Computed values

## β-silicon nitride, nitrogen self-interstitial (N(i)), charge -3, atom: N with 2 Si at 1.64 Å, 4.4 Å from the defect
PBEsol ΔSCF on r2SCAN geometries results
remark: such values missed their lab check
ΔE_B(N 1s) relative to the same site in the perfect lattice: -3.11 eV
N 1s binding energy minus its site-averaged value in the defect-free lattice: -3.40 eV